{"formula": "CuAu-I ordered InGaAs2", "sg": "P-4m2", "case": "Be on Ga's site next to a vacancy of As, In and Ga in alternate (001) planes (the real alloy is mostly random), charge +2, atom: Be with 3 As at 2.21 to 2.23 Å, part of the defect", "xc": "PBEsol ΔSCF on r²SCAN geometries", "remark": "such values missed their lab check, which had only other elements; one k-point can split like atoms by about 0.3 eV", "Be 1s core-level shift with respect to Be_Ga in the -1 charge state [eV]": 0.80}
{"formula": "SiHI2 adsorbate on RuSi(110) in the CsCl structure, terminated by both Ru and Si, carrying 7.2 preadsorbed Cl per nm²", "case": "0.97 nm² surface supercell", "xc": "r²SCAN+rVV10//rev-vdW-DF2", "remark": "the same calculation in rev-vdW-DF2 missed its lab check on clean surfaces; the layer rearranges into a higher form than its reference, and a lower one may exist", "ΔE_form with HI, SiH4 and H2 gases as the energy reference [eV]": -2.10, "adsorption energy difference from the bare surface (positive if weaker) [eV]": 1.54}
{"formula": "Al7BN8", "sg": "No. 8", "case": "W atom occupying a B lattice site, alloy with an ordered atomic arrangement", "xc": "G0W0 from r²SCAN + r²SCAN relaxation energies", "remark": "spin-orbit coupling matters here, and is left out; less sure for a partly filled d or f shell; an unsure finite-size correction; the host's gap may be too narrow; not converged with the cell's size; not checked against measurements", "ε(3+/2+) − Ev [eV]": 1.73}
{"formula": "(10-10)-cut slab of B4 (wurtzite, P63mc) GaN with 6 cationic layers and vacuum on both sides", "case": "2x1 cell, bare film, In-doped at 1 Ga sites, cell area 33 Å², dopants in the 2nd cation layer", "xc": "LDA on r²SCAN+rVV10 geometries", "remark": "the same calculation in r2SCAN+rVV10 missed its lab check", "segregation energy of In from the film's middle, negative if favorable [eV per In]": -0.088}
{"formula": "the reaction CH3C(CH3)NCHCH2* → CH3C(CH3)NCHCH* + H* on Al-terminated Ni2Al3(10-11)", "xc": "r²SCAN+rVV10//rev-vdW-DF2", "remark": "the same calculation in rev-vdW-DF2 missed its lab check", "reaction barrier measured from the adsorbed reactant [eV]": 1.46, "transition-state level on the energy profile, with the gas-phase reactant as zero [eV]": -1.60}
{"formula": "the fourth transition state in the aqueous oxidation of the Si-H bond of SiH(NH2)2-H (a cluster model of hydrogen-rich nitride or polysilazane) by H2O2", "case": "3 further explicit waters, etchant at 1 mol/L, multistep oxidation; at this point: 3 H transfers", "xc": "B3LYP-D4/C-PCM", "silicon–hydrogen separation along the bond to the leaving group [Å]": 1.492, "modulus of the imaginary frequency ωi [cm-1]": 709}
{"formula": "the reaction CH2CH* → CH2* + CH* on Al/Ru-terminated RuAl(110)", "xc": "RPBE//rev-vdW-DF2", "remark": "not checked against measurements", "ΔE_rxn (species adsorbed separately) [eV]": -0.11}
{"formula": "zinc-blende GaP", "sg": "F-43m", "case": "Si on P's site, charge 0, spin 1/2, about Cs symmetry, nucleus: P with 4 Ga at 2.34 to 2.37 Å, 3.91 Å from the atom with the most spin", "xc": "DD-PBE0 on HSE06 geometries", "remark": "probably depends on the cell's size; sensitive to the k-mesh", "net unpaired spin inside the atomic Voronoi polyhedron [electrons]": 0.025}
{"formula": "a regular Hf-O bond near the interface of HfO2 on In-terminated InAs(001)", "case": "3.2 Å into the amorphous HfO2 from interface 1, the upper cation-terminated (001) face of InAs against HfO2, total charge 0, reaction: among the atoms of Hf-O + H2, a step that breaks In-O, In-O, O-Hf, O-Hf, Hf-O and H-H and forms In-O, In-H, O-Hf, O-H, O-Hf, Hf-O and Hf-O", "xc": "r²SCAN+rVV10", "remark": "one path at one site in one model; not checked against measurements", "initial-state energy relative to the isolated neutral site and gas-phase H2 [eV]": 0.23, "FS energy referenced to the separated reactants, neutral site and gas-phase H2 [eV]": 0.55}
{"formula": "surface step CH2CCH(CH2)O* + O* → CH2CH(O)CCH* + OH* on the (100) face of rhodium", "xc": "rev-vdW-DF2", "remark": "this method missed its lab check; a lower path, on which other bonds change too, may exist", "E_act vs. separately adsorbed reactants [eV]": 1.09}
{"formula": "Cu on a Si site at the Si-terminated NiSi2(111)/N-terminated TiN(111) coincidence interface", "case": "solute on an Si site 1.7 Å from the interface, one per 0.88 nm², 7:12 cell match, 10.9° rotation, TiN strain -2.8% and -2.8%", "xc": "r²SCAN", "remark": "not checked against measurements; an idealized interface, with no sites tried inside the TiN", "solute binding energy relative to a substitutional site in bulk NiSi2, negative if bound [eV]": 1.14}
{"formula": "tantalum diboride", "sg": "No. 191", "case": "Fe diffusing by the vacancy mechanism, replacing tantalum, with a tantalum-site vacancy as its partner", "xc": "r²SCAN", "remark": "not checked against measurements; the ideal crystal is unstable in this method; an upper bound; activation energies built on it missed their lab check", "migration energy in the (001) plane [eV]": 4.92, "upper bound on the 3D migration barrier [eV]": 6.95, "peak energy of the highest impurity–vacancy exchange step, measured from the most strongly bound impurity–vacancy pair [eV]": 1.23}